First-principles data

Compound & Space group & Case & Functional & Result \\
\hline
monoclinic RuNi$_2$Cu$_3$ & Pm, #6 & -1% biaxial strain parallel to (010) & DFT-r2SCAN & mean atomic volume 11 Å³ per atom \\
Pd2Au8InSn & P-1 & -2.25% biaxial strain in the (001) plane & AM05 & near-Fermi-level density of states (DOS, window half-width ≈ 0.4 eV) 0.323 states/eV per atom \\
rhombohedral Zr$_6$CAs & R-3, #148 & - & DFT-PBEsol & mean atomic volume 19 Å³ per atom \\
tetragonal ScAg$_2$O$_4$ & I4$_1$/a, #88 & uniaxial strain ∥ [001]: -0.75% & PET-MAD-S 1.6 (machine-learned potential) & mean atomic volume 11 Å³ per atom \\